DFT results

r²SCAN molecular dynamics gives the recoil ejection of MoBr from the surface of initially adsorbate-free Mo(110) slab with Br added at an areal density of 1.2 nm⁻² (MoBr with its shared ligands kicked outward normal to the surface, its Mo bonded to 10 surface Mo atoms and its Br atoms making 2 bonds to surface Mo, Mo 2.09 Å under the uppermost atom, 0.84 nm², 0 K, one run at 9.467 eV recoil) a rise of the MoBr (at 172.03 fs) of 3.52 Å, a rise of the MoBr (at 232.03 fs) of 4.03 Å and a rise of the MoBr (at 316.03 fs) of 4.50 Å.